Simulation summary

Q: What does rev-vdW-DF2 give for an ordered monolayer of the phosphonic acid C8H19O3P (R-PO(OH)2 → RPO3H* + ½ H2, R = octyl) on Ti(0001) (clean surface) (coverage 3.37 molecules nm⁻², 1 per surface cell) (remark: not checked against measurements; r2SCAN+rVV10's magnetism here may be an artefact)?
A: The Φ_bare is 4.58 eV.

Task: estimate the optB88-vdW on rev-vdW-DF2 geometries result for an ordered monolayer of the phosphonic acid C6H2F5O3P (R-PO(OH)2 → RPO3H* + ½ H2, R = pentafluorophenyl) on W(110) (clean surface) (coverage 4.04 molecules nm⁻², 2 per surface cell) (remark: not checked against measurements; noisy by about 0.05 eV).
Answer: Φ_bare 5.07 eV

Q: What does BEEF-vdW on rev-vdW-DF2 geometries give for an ordered monolayer of the carboxylic acid C9H18O2 (R-COOH → RCOO* + ½ H2, R = octyl) on Cu(110) (clean surface) (coverage 5.58 molecules nm⁻², 1 per surface cell) (remark: not checked against measurements)?
A: The Φ_bare is 4.64 eV.

Q: What does BEEF-vdW on rev-vdW-DF2 geometries give for an ordered monolayer of the thiol C11H22S (R-SH → RS* + ½ H2, R = undec-10-enyl) on Au(111) (clean surface) (coverage 3.92 molecules nm⁻², 2 per surface cell) (remark: not checked against measurements; without the herringbone reconstruction)?
A: The Φ_bare is 5.39 eV.

Task: estimate the optB88-vdW on rev-vdW-DF2 geometries result for an ordered monolayer of the carboxylic acid C9H18O2 (R-COOH → RCOO* + ½ H2, R = octyl) on Ir(111) (clean surface) (coverage 3.93 molecules nm⁻², 1 per surface cell) (remark: not checked against measurements; noisy by about 0.05 eV).
Answer: Φ_bare 5.77 eV

Q: What does optB88-vdW on rev-vdW-DF2 geometries give for an ordered monolayer of the thiol C10H5F17S (R-SH → RS* + ½ H2, R = 1H,1H,2H,2H-perfluorodecyl) on bare NiAl(110) surface (coverage 3.46 molecules nm⁻², 2 per surface cell) (remark: not checked against measurements; noisy by about 0.05 eV)?
A: The Φ_bare is 4.90 eV.

Q: What does optB88-vdW on rev-vdW-DF2 geometries give for an ordered monolayer of C6H6O (R-OH → RO* + ½ H2, R = phenyl) on bare Ag(111) (4.63 molecules per nm², 2 per cell) (remark: not checked against measurements; noisy by about 0.05 eV)?
A: The Φ_bare is 4.79 eV.

Task: estimate the optB88-vdW on rev-vdW-DF2 geometries result for an ordered monolayer of the amine C4H11N (R-NH2 → RNH2*, R = butyl) on bare tetragonal W2N(001), of the β-Mo2N type (3.64 molecules per nm², 2 per cell) (remark: not checked against measurements; noisy by about 0.05 eV).
Answer: Φ_bare 4.23 eV

Task: estimate the optB88-vdW on rev-vdW-DF2 geometries result for an ordered monolayer of the carboxylic acid C5H10O2 (R-COOH → RCOO* + ½ H2, R = butyl) on bare WC(0001), ending in W (coverage 5.47 molecules nm⁻², 2 per surface cell) (remark: not checked against measurements; noisy by about 0.05 eV).
Answer: Φ_bare 5.08 eV

Q: What does r2SCAN+rVV10 on rev-vdW-DF2 geometries give for an ordered monolayer of the carboxylic acid C19H38O2 (R-COOH → RCOO* + ½ H2, R = octadecyl) on Nb(110) (clean surface) (coverage 4.34 molecules nm⁻², 1 per surface cell) (remark: not checked against measurements)?
A: The Φ_bare is 4.67 eV.

Q: What does r2SCAN+rVV10 on rev-vdW-DF2 geometries give for an ordered monolayer of the alcohol C8H18O (R-OH → RO* + ½ H2, R = octyl) on Al(111) (clean surface) (coverage 4.15 molecules nm⁻², 2 per surface cell) (remark: not checked against measurements)?
A: The Φ_bare is 4.17 eV.

Q: What does optB88-vdW on rev-vdW-DF2 geometries give for an ordered monolayer of the carboxylic acid C5H10O2 (R-COOH → RCOO* + ½ H2, R = butyl) on bare RuAl(110) surface (coverage 3.99 molecules nm⁻², 1 per surface cell) (remark: not checked against measurements; r2SCAN+rVV10's magnetism here may be an artefact; noisy by about 0.05 eV)?
A: The Φ_bare is 4.91 eV.

Task: estimate the rev-vdW-DF2 result for an ordered monolayer of the thiol C18H38S (R-SH → RS* + H*, R = octadecyl, H* on a surface anion) on bare RuO2(110) (2.55 molecules per nm², 1 per cell) (remark: not checked against measurements; r2SCAN+rVV10's magnetism here may be an artefact).
Answer: Φ_bare 5.67 eV

Q: What does optB88-vdW on rev-vdW-DF2 geometries give for an ordered monolayer of the alkyne C12H5F17 (R-C≡CH → RCC* + ½ H2, R = 1H,1H,2H,2H-perfluorodecyl) on Pt(111) (clean surface) (coverage 2.5 molecules nm⁻², 1 per surface cell) (remark: not checked against measurements; noisy by about 0.05 eV)?
A: The Φ_bare is 6.00 eV.

Task: estimate the rev-vdW-DF2 result for an ordered monolayer of the phosphonic acid C12H27O3P (R-PO(OH)2 → RPO3H* + ½ H2, R = dodecyl) on bare θ-TaN(0001), ending in Ta (3.36 molecules per nm², 1 per cell) (remark: not checked against measurements).
Answer: Φ_bare 5.26 eV

Task: estimate the optB88-vdW on rev-vdW-DF2 geometries result for an ordered monolayer of the phosphonic acid C11H25O4P (R-PO(OH)2 → RPO3H* + ½ H2, R = 11-hydroxyundecyl) on bare TiN(100) (4.48 molecules per nm², 2 per cell) (remark: not checked against measurements; noisy by about 0.05 eV).
Answer: Φ_bare 3.18 eV

Task: estimate the optB88-vdW on rev-vdW-DF2 geometries result for an ordered monolayer of the phosphonic acid C10H6F17O3P (R-PO(OH)2 → RPO3* + H2, R = 1H,1H,2H,2H-perfluorodecyl) on Ta(110) (clean surface) (coverage 3.72 molecules nm⁻², 2 per surface cell) (remark: not checked against measurements; noisy by about 0.05 eV).
Answer: Φ_bare 4.99 eV

Task: estimate the BEEF-vdW on rev-vdW-DF2 geometries result for an ordered monolayer of the amine C4H11N (R-NH2 → RNH2*, R = butyl) on bare CoSi2(111), ending in a Si-Co-Si trilayer (coverage 4.1 molecules nm⁻², 2 per surface cell) (remark: not checked against measurements).
Answer: Φ_bare 5.37 eV

Task: estimate the optB88-vdW on rev-vdW-DF2 geometries result for an ordered monolayer of the thiol C7H8S (R-SH → RS* + ½ H2, R = benzyl) on bare Rh(111) (3.22 molecules per nm², 1 per cell) (remark: not checked against measurements; noisy by about 0.05 eV).
Answer: Φ_bare 5.47 eV

Task: estimate the optB88-vdW on rev-vdW-DF2 geometries result for an ordered monolayer of the amine C4H11N (R-NH2 → RNH2*, R = butyl) on Pd(111) (clean surface) (coverage 3.81 molecules nm⁻², 1 per surface cell) (remark: not checked against measurements; r2SCAN+rVV10's magnetism here may be an artefact; noisy by about 0.05 eV).
Answer: Φ_bare 5.59 eV

Task: estimate the optB88-vdW on rev-vdW-DF2 geometries result for an ordered monolayer of the carboxylic acid C12H22O2 (R-COOH → RCOO* + ½ H2, R = undec-10-enyl) on Mo(110) (clean surface) (coverage 4.09 molecules nm⁻², 2 per surface cell) (remark: not checked against measurements; noisy by about 0.05 eV).
Answer: Φ_bare 4.85 eV

Task: estimate the optB88-vdW on rev-vdW-DF2 geometries result for an ordered monolayer of the phosphonic acid C2H7O3P (R-PO(OH)2 → RPO3H* + ½ H2, R = ethyl) on Ni(111) (clean surface) (coverage 3.21 molecules nm⁻², 1 per surface cell) (remark: not checked against measurements; noisy by about 0.05 eV).
Answer: Φ_bare 5.38 eV